First-principles data

crystal; symmetry; system; method; remark; result; measured
Si nitride Si-N scission by H3PO4 (SiH(OH)2-NHSiH3 cluster, aqueous phase); -; associative pathway, 3 additional explicit waters, etchant concentration 1 mol/L; ωB97M-V/SMD//B3LYP-D4; "this method missed its lab check; ωB97M-V's Si-N barriers are far below those from measured etch rates"; "ΔE‡_elec(gas) contribution to ΔG‡ (25 °C) -50.9 kJ mol⁻¹; solvation part of ΔG_act (continuum model, T = 25 °C) 18.4 kJ mol⁻¹; zero-point correction to the Gibbs free energy barrier at 25 °C 14.1 kJ mol⁻¹; finite-temperature enthalpy correction to the Gibbs free energy barrier (without ZPVE) at 25 °C -6.4 kJ mol⁻¹; contribution of the entropy of activation to ΔG‡ at 25 °C (−TΔS‡) 67.6 kJ mol⁻¹"; -
InGaZnO4; P2/m; Mn on Ga's site, Ga and Zn ordered in rows, charge +1, spin 3/2, about Cs symmetry, nucleus: Zn with 4 O at 1.96 to 2.04 Å, 3.36 Å from the atom with the most spin, mean of 2 alike; HSE06; the isotropic part lacks core polarization; "principal component of A(⁶⁷Zn) with the smallest absolute value 2.50 MHz; intermediate-magnitude principal value of the ⁶⁷Zn hyperfine tensor 2.77 MHz; principal component of A(⁶⁷Zn) with the largest absolute value 3.34 MHz"; -
α-Al2O3; R-3c; Zr on Al's site, charge 0, spin 1/2, about C1 symmetry, nucleus: O with 3 Al at 1.83 to 1.99 Å and 1 Zr at 2.19 Å, 2.19 Å from the atom with the most spin; r2SCAN on HSE06 geometries; -; "eQV_zz/h at the ¹⁷O nucleus 2.59 MHz; ∫(ρ↑ − ρ↓) dV over the atom's Voronoi cell 0.039 electrons"; -
a vacancy of Ba at the 180° domain wall on (100) in tetragonal BaTiO3; -; with a and b clamped to SrTiO3, charge -2, defect at (0, 0, 0) of the non-polar parent's cell, one defect per 65 Å² of wall; r2SCAN on r2SCAN+rVV10 geometries; "not checked against measurements; uncorrected for its images' field, which can attract the wall"; "binding energy between defect and domain wall, E_b > 0 for attraction 0.012 eV; absolute energy difference between the two domains 0.000 eV"; -
biaxially strained H-covered Si(001)-(2×1), ε = +1.5%; -; reaction H(g) + H* → H2(g) (abstraction by a radical) at a surface Si atom, A = 2.44 nm² per surface cell; RPBE//r2SCAN+rVV10; not checked against measurements; "reaction energy with both reactants and products at infinite separation -1.23 eV; reaction energy to the adsorbed product state, referenced to the separated reactants, before desorption -1.23 eV; desorption energy of the gaseous product 0.00 eV"; -
amorphous In-Zn oxide (In:Zn = 1:5); -; "Zn atom (bonded to 4 O; 3.53 Å from the defect) at an O vacancy (charge 0; the missing O was bonded to 1 In and 3 Zn; nearest metals Zn at 1.6 Å, Zn at 1.7 Å, In at 2.2 Å, Zn at 2.6 Å and Zn at 3.1 Å)"; r2SCAN; "such values missed their lab check; a learned potential made the glass"; "⁶⁷Zn quadrupole coupling C_Q (eQV_zz/h) 14.6 MHz; electric field gradient asymmetry parameter 0.27"; -
perovskite compound SrSnO3; -; space group 62 (Pnma), zero applied stress, pseudo-cubic basis with c ≥ b ≥ a; r2SCAN+rVV10; -; "lattice parameter a 4.034 Å; cell length b 4.039 Å; lattice constant c 4.039 Å; cell volume divided by the number of formula units 65.81 Å3"; -
a-InGaZnO (In:Ga:Zn = 2:1:1); -; "O vacancy holding two H (charge +1; as two H on metals; the missing O was bonded to 1 In, 1 Ga and 1 Zn; nearest metals Zn at 1.7 Å, Ga at 2.0 Å, In at 2.3 Å, Ga at 2.8 Å and Zn at 3.6 Å)"; HSE06; "not checked against measurements; a learned potential made the glass; the structure isn't a minimum in HSE06"; excess energy over the mean of the next higher and next lower charge states (positive means never the ground state) 2.44 eV; -
Ti3AlC(001)/m-HfO2(001)/Ti3AlC(001) MIM structure; -; "La on Hf's site (2.8 Å into the monoclinic HfO2(001) from the electrode's outer plane; nearest its centre are La at 0.0 Å, O at 2.3 Å and O at 2.3 Å) in a stack"; PBEsol on r2SCAN geometries; "atoms' shifts narrowly missed their lab check; one small model of the interface; the stack's own moments are left out"; "defect-induced Ti 2p BE shift in the initial-state approximation (one atom, 3.3 Å from the defect center) -0.14 eV; defect-induced initial-state Hf 4f binding-energy shift for one atom 3.5 Å from the defect center (lower-valued of 2 site types at that distance) -0.20 eV; initial-state Hf 4f BE shift due to the defect for the atom with the higher of 2 distinct values 3.5 Å from its center -0.03 eV; defect-induced O 1s BE shift in the initial-state approximation (one atom, 3.5 Å from the defect center) 0.07 eV; mean defect-induced chemical shift of the hafnium 4f binding energy (initial state, 2 atoms, lower-valued of 2 environments at 3.7 Å from the defect centre) -0.13 eV; initial-state Hf 4f BE shift due to the defect for the atom with the higher of 2 distinct values 3.7 Å from its center 0.01 eV"; -
NiPdTe; Pnma, orthorhombic; structure optimized with r2SCAN, axes chosen so that a > c > b; HSE06 + Boltzmann transport with a constant relaxation time; the same calculation in r2SCAN missed its lab check on Hall coefficients for a constant mean free path; "low-field ordinary Hall constant at 295 K for a field applied along the a direction (positive if hole-like) -0.192 ×10⁻¹⁰ m³/C; ordinary Hall effect (OHE) coefficient in a weak b-axis magnetic field at 295 K (negative for electrons) -5.22 ×10⁻¹⁰ m³/C; initial slope dρ_H/dB of the ordinary Hall resistivity at 295 K for B ∥ c (negative if electron-like) 4.54 ×10⁻¹⁰ m³/C; 295 K ordinary Hall coeff. (low field, avg. over directions, − for electrons, + for holes) -0.288 ×10⁻¹⁰ m³/C"; -
vacant O site in a stack of non-crystalline HfO2 between TaN(001) contacts with 4.8×10¹⁴ more O atoms per cm²; -; site in the amorphous HfO2 film with 3 Hf bonds, 3.8 Å from the electrode's outermost plane at interface 2, 8.0×10¹³ cm⁻²; LAK; one site in one model; number of electrons transferred from the defect to the electrode (Bader) 0.98; -
amorphous In-Ga-Zn oxide (In:Ga:Zn = 1:1:4); -; hydroxyl's O at interstitial H (charge +1); r2SCAN with a full core hole; "such values missed their lab check; a learned potential made the glass; some sites include a lasting rearrangement of the glass"; "O K-edge onset (σ = 0.25 Mb, 1 eV broadening, calibrated to expt. ZnO peak, avg. of 15 sites) 533.56 eV; O K-edge XANES onset energy (minimum across 15 sites, 0.25 Mb cross-section criterion, 1 eV broadening, energy scale aligned with the measured ZnO peak) 532.39 eV; max E_onset of the O K edge (15 sites, σ_abs = 0.25 Mb, broadening 1 eV, aligned to exp. ZnO peak) 534.19 eV; standard deviation (1σ) of the O K-edge absorption onset over 15 sites 0.48 eV; ⟨E_onset⟩ of O K-edge XAS over the 3 sites bound to 1 Ga and 2 Zn (σ = 0.25 Mb, 1 eV smearing, energy scale set by the measured ZnO peak) 533.97 eV; ⟨E_onset⟩ of O K-edge XAS over the 4 sites bound to 1 In and 2 Zn (σ = 0.25 Mb, 1 eV smearing, energy scale set by the measured ZnO peak) 533.66 eV"; -
reactant complex of the gas-phase abstraction Ru(C2H5)Cp(CO)2 + H → Ru(C2H4)Cp(CO)2 + H2; -; spin multiplicity 2; ωB97X-D3(BJ); -; "scissile C–H bond distance 1.11 Å; MBO(C–H) for the bond broken during the reaction 0.96; interatomic distance for the H-H bond made in the reaction 5.46 Å; MBO(H–H) for the bond made in the reaction 0.00"; -
aluminium; Fm-3m, cubic; [011]-oriented step edge on the (100) face, vicinal (5 -1 1), 7.1 Å terraces, step height 1 ML, no reconstruction, Al site with CN = 7 for r_cut = 3.41 Å; PBEsol; -; "displacement u_⊥ from the bulk lattice site (normal to the vicinal plane, positive outwards) -0.06 Å; mean signed deviation of bond lengths from their bulk values -0.9 %"; -
α-gallia; R-3c, rhombohedral; Zr(Ga), charge state +1, free-carrier scattering neglected, defect concentration 1 × 10²⁰ cm⁻³, directionally averaged; PBEsol (partly with r2SCAN force constants) + T-matrix and Boltzmann transport; "the same calculation in r2SCAN missed its lab check on dopants that give free carriers; the defect's scattering is probably a little low"; "phonon thermal conductivity at 200 K 23.0 W m⁻¹ K⁻¹; phonon thermal conductivity at 400 K 10.3 W m⁻¹ K⁻¹; phonon thermal conductivity at 600 K 6.81 W m⁻¹ K⁻¹"; -
Al(N(CH3)2)F/RhAl(110) (Al/Rh termination); -; -; rev-vdW-DF2; this method missed its lab check; formation energy with Al(s), CH4(g), NH3(g), HF(g) and H2(g) as reference species -1.92 eV; -
CH3C(CH)NC(CH3)(O)O(ads) → CH3C(CH)N(ads) + CH3C(O)O(ads) on Cu(111); -; -; harmonic transition-state theory on rev-vdW-DF2; this method missed its lab check on barriers; "log10 of the rate constant of the forward reaction in s⁻¹ at 200 °C 9.9; log10 of the rate constant of the forward reaction in s⁻¹ at 300 °C 10.5; log10 of the rate constant of the forward reaction in s⁻¹ at 400 °C 10.9; log10 of the site-normalized backward rate constant in s⁻¹ at unit coverages, 300 °C 1.8"; -
Li13Sn5; P-3m1; -; r2SCAN; -; "lattice parameter a 4.685 Å; lattice constant c 17.054 Å"; a = 4.7, c = 17.12 Å (trigonal)
clean Cu(111) vs. amorphous HfO2 with 6.7 OH/nm²; -; "initial uptake of tetrakis(tert-butoxo)hafnium after the inhibitor bis(dimethylamino)dimethylsilane (100 Pa; a layer with a one-molecule gap in each cell wherever it stays), precursor pressure at the surface 10 Pa"; transition-state theory on optB88-vdW//r2SCAN+rVV10 (no better than guessing on published processes); "r2SCAN+rVV10 missed its lab check on sticking probabilities; first steps on ideal surfaces, not a film's selectivity; one patch of a glass that a learned potential made; the limits are for a further step that takes 1 s or no time; this approach missed its lab check on selectivity; uptake on HfO2 is rough"; "log10 uptake-rate ratio, Cu(111) over HfO2, at 250 °C (lower bound) -4.0; log10 uptake-rate ratio, Cu(111) over HfO2, at 350 °C (lower bound) -5.6; upper end of the range of log10(rate on Cu(111) / rate on HfO2) for uptake at 250 °C -1.0; upper end of the range of log10(rate on Cu(111) / rate on HfO2) for uptake at 350 °C -1.2"; -
clean TiN (100) facet; -; "tricarbonyl(2,3-dimethylbutadiene)ruthenium adsorbed on a full inhibitor layer of 3-hexyne (bound by hexyne → C6H9* + ½ H2; 2.8 per nm²), less one molecule per cell,, A = 1.78 nm² per cell"; r2SCAN+rVV10; "its electronic state is in doubt; the adsorbed precursor has a lower state, perhaps behind a barrier"; "shortest distance from the molecule's O to the surface's Ti 2.27 Å; Ru height of the precursor above the pristine layer's top heavy atom 0.5 Å; sum of the Bader net atomic charges over the adsorbed molecule -0.06 e"; -
reaction iPr-amd* + O* → CH3CH(CH2)NC(CH3)NCH(CH3)CH3* + OH* on Co(0001); -; iPr-amd: N,N'-diisopropylacetamidinate; RPBE//rev-vdW-DF2; -; energy barrier measured from the isolated adsorbed reactants 1.95 eV; -
4H-carborundum; P63mc, hexagonal; Ir(i), global-minimum configuration found for each charge state; DD-r2SCAN; not checked against measurements; "V_rel (q = -1, E_F = VBM) 20.2 Å3; trace of the relaxation volume tensor for q = -1, E_F at the CBM 19.7 Å3; biaxial strain coefficient of the formation energy ((001) plane, tensile strain positive) in charge state -1, Fermi energy at the valence-band maximum -406 meV/%; rate of change of the formation energy with uniaxial-stress tensile strain along [100], q = -1, Fermi energy at the valence band edge, lowest value over orientations -181 meV/%; max ∂E_form/∂ε for [100] uniaxial stress, tension positive, maximum taken over orientations, charge state q = -1, ε_F = VBM -124 meV/%"; -
clean (110)-oriented RuAl surface; -; "surface Ru atom (bonded to 6 Al and 4 Ru, and to Mo of the adsorbate; 0.3 Å below the adsorbate-free surface's top heavy atom) beside intact adsorbed MoF6, surface coverage 1.00 nm⁻²"; PBEsol ΔSCF on r2SCAN+rVV10 geometries; "its lab check passed, but had no case like this; partly dissociated, with a bond stretched by over 18%; its calibration, in a metal, may not carry over; at best metastable, as a reacted form is lower"; Ru 3d5/2 core-level binding energy (CLBE, Fermi-level reference, aligned to one measured peak) 279.20 eV; -
an As dangling bond (backed by one As, one Ga and one In) with added F near the interface of Al2O3 on As-terminated In0.5Ga0.5As(001); -; 1.3 Å into the In0.5Ga0.5As from interface 2, the lower As-terminated (001) face of In0.5Ga0.5As against Al2O3; HSE06; "one site in one model; a lower structure may be missing; the passivant doesn't stay bonded at the defect; the defect moves or rebonds away from this site; this method missed its lab check"; E_t − E_v (-1/-2), In0.5Ga0.5As 0.27 eV; -